Simulation summary

| compound | space group | case | method | remark | surface energy [J/m2] |
|---|---|---|---|---|---|
| rhombohedral BiAlO3 | - | (0001)-oriented surface | r²SCAN+rVV10 | - | 1.49 |
| Cu2HgSe2S | Cmc21 | (100) surface | r2SCAN meta-GGA | - | 0.37 |
| NiCrO4 (nickel chromate) | Cmcm | (010)-oriented surface | r2SCAN meta-GGA | - | 0.77 |
| C14 NbMn2 | - | (21-30)-oriented surface | r2SCAN meta-GGA | - | 2.38 |
| SrCa2Sb2 | P-3m1 | (10-11) surface | r2SCAN meta-GGA | - | 0.45 |
| Fe4Ti2O9 | Cc | (10-1)-oriented surface | r2SCAN meta-GGA | - | 1.05 |
| A-site-ordered perovskite EuCu3Fe4O12 | - | (411)-oriented surface | r2SCAN meta-GGA | - | 1.39 |
| half-Heusler TiRhSb | - | (211)-oriented surface | r2SCAN meta-GGA | may be polar | 1.90 |
| MnGaGe | P4/nmm | (001) surface | r2SCAN meta-GGA | - | 1.09 |
| Li2O | Pnma | (100) surface | r2SCAN meta-GGA | - | 0.81 |
| CuMnGaS3 | Cm | (010) surface | r2SCAN meta-GGA | - | 0.53 |
| TbMg2 | P63/mmc | (0001)-oriented surface | r2SCAN meta-GGA | - | 1.00 |
| chalcopyrite CdSnSb2 | - | (102)-oriented surface | r2SCAN meta-GGA | - | 0.47 |
| Sc3Ir2In3 | P-62m | (10-10) surface | r2SCAN meta-GGA | - | 1.30 |
| RhPt3 | I4/mmm | (213) surface | r2SCAN meta-GGA | - | 2.02 |
| Cu2Al2SeS3 | C2 | (20-1)-oriented surface | r2SCAN meta-GGA | - | 0.58 |
| Co21In2B6 | Fm-3m | (100) surface | r2SCAN meta-GGA | - | 2.18 |
| Hf3Ni7 | P-1 | (101)-oriented surface, spin-restricted | r2SCAN meta-GGA | - | 2.40 |
| CaH4As2O8 | P-1 | (01-1) surface | r²SCAN+rVV10 | perhaps lowered by a distortion | 0.50 |
| Mg3MoN4 | I-42m | (110)-oriented surface | r2SCAN meta-GGA | - | 1.77 |
| MnAl2Si | P42/mnm | (111) surface, no spin | r2SCAN meta-GGA | - | 1.66 |
| chalcopyrite silver indium sulfide | - | (110)-oriented surface | r²SCAN+rVV10 | - | 0.56 |
| LiLa4NiO8 | Cmmm | (110)-oriented surface | r2SCAN meta-GGA | - | 1.04 |
| Sc3Co8Sn | P3m1 | (01-12) surface | r2SCAN meta-GGA | - | 1.93 |